[r2SCAN+rVV10] one Cu atom on a free-standing graphene monolayer with a divacancy and 4 substitutional O at its rim (remark: this method missed its lab check): binding energy (at its deepest site, against the free atom, positive if bound) = 0.85 eV, energy relative to the free atom (at the transition state for passing through) = -0.30 eV, energy relative to bulk Cu (at its deepest site) = 3.29 eV, energy relative to bulk Cu (at the transition state for passing through) = 3.84 eV, energy relative to an adatom on the pristine sheet (at its deepest site) = -0.22 eV, energy relative to an adatom on the pristine sheet (at the transition state for passing through) = 0.33 eV
[rev-vdW-DF2 on r2SCAN+rVV10 geometries] Cs adatom (single atom) on defect-free freestanding graphene (remark: the same calculation in r2SCAN+rVV10 missed its lab check): binding energy (at its deepest site, against the free atom, positive if bound) = 1.53 eV, energy relative to the free atom (at the transition state for passing through) = 16.92 eV
[RPBE on r2SCAN+rVV10 geometries] single K atom on free-standing ML 1T-TiS₂ with a top-bottom S vacancy pair at the shortest possible separation (remark: the same calculation in r2SCAN+rVV10 missed its lab check; the empty opening is metastable; a site away from the opening is lower): binding energy (at its deepest site, against the free atom, positive if bound) = 2.49 eV, energy relative to an adatom on the pristine sheet (at its deepest site) = 0.40 eV
[HSE06+rVV10 on r2SCAN+rVV10 geometries] one Al atom on free-standing monolayer 1T-PtSe2 with one Se vacancy in the upper face (remark: the same calculation in r2SCAN+rVV10 missed its lab check; may not be converged): binding energy (at its deepest site, against the free atom, positive if bound) = 4.91 eV, energy relative to the free atom (at the transition state for passing through) = -2.09 eV, energy relative to an adatom on the pristine sheet (at its deepest site) = -3.09 eV, energy relative to an adatom on the pristine sheet (at the transition state for passing through) = -0.26 eV
[RPBE on r2SCAN+rVV10 geometries] single Sb atom on freestanding monolayer 1H-MoS₂ with one Mo and its six coordinating S atoms removed (remark: the same calculation in r2SCAN+rVV10 missed its lab check; the empty opening is metastable): binding energy (at its deepest site, against the free atom, positive if bound) = 6.18 eV, energy relative to an adatom on the pristine sheet (at its deepest site) = -6.38 eV
[RPBE on r2SCAN+rVV10 geometries] one K atom on a free-standing octahedral (1T) ZrS₂ monolayer missing one S atom from its upper face (remark: the same calculation in r2SCAN+rVV10 missed its lab check): binding energy (at its deepest site, against the free atom, positive if bound) = 2.41 eV, energy relative to the free atom (at the transition state for passing through) = 1.57 eV, energy relative to an adatom on the pristine sheet (at its deepest site) = 0.14 eV, energy relative to an adatom on the pristine sheet (at the transition state for passing through) = 4.11 eV
[RPBE on r2SCAN+rVV10 geometries] one Cu atom on free-standing pristine monolayer 1H-MoS2, at 2% biaxial tension (remark: the same calculation in r2SCAN+rVV10 missed its lab check): binding energy (at its deepest site, against the free atom, positive if bound) = 0.82 eV, energy relative to the free atom (at the transition state for passing through) = 2.70 eV
[HSE06+rVV10 on r2SCAN+rVV10 geometries] Cr adatom on porous free-standing graphene lacking one six-atom ring, with 6 in-plane N atoms taking the place of the rim atoms (remark: the same calculation in r2SCAN+rVV10 missed its lab check): binding energy (at its deepest site, against the free atom, positive if bound) = 4.28 eV, energy relative to an adatom on the pristine sheet (at its deepest site) = -4.03 eV